- (0001) face of ruthenium with 25% of its hcp hollows filled by oxygen in a 2×2 superstructure, O atom (in O2; bonded to O, and to Ru of the surface) of reacted O3 (split into O (on Ru) and O2 (on Ru)), coverage 0.99 per nm²: r²SCAN+rVV10 (remark: other products may be lower) length of the O–O bond 1.43 Å, adsorbate–substrate bond distance d(O–Ru) 1.97 Å, height z (z = 0 at the top heavy atom of the adsorbate-free surface) 0.7 Å
- ZnGaInO₄ (#10), Si(Ga)–Oᵢ pair, Ga and Zn ordered in rows, charge +1, C1 but nearly Cs symmetry: r²SCAN d(O–O) at the defect 1.438 Å, average distance between the defect Si atom and 4 neighboring O atoms 1.713 Å, total spin magnetic moment 0 μ_B
- monoclinic HfO2 (P21/c), Si on Hf's site next to interstitial O, charge +1, at a 3-fold site of O, C1 symmetry: HSE06 at r²SCAN's lattice d(O–O) at the defect 1.309 Å, average distance between the defect Si atom and 2 neighboring O atoms 1.753 Å
- fluorinated MgO(111), with 13.1 bridging F per nm², O atom (bonded to O and 3 Mg of the surface) of adsorbed atomic O, coverage 1.09 per nm²: r²SCAN+rVV10 (remark: a bond of the surface opens) adsorbate–surface O–O bond length 1.42 Å, adsorbate–substrate bond distance d(O–Mg) 1.93 Å, height z (z = 0 at the top heavy atom of the adsorbate-free surface) -1.3 Å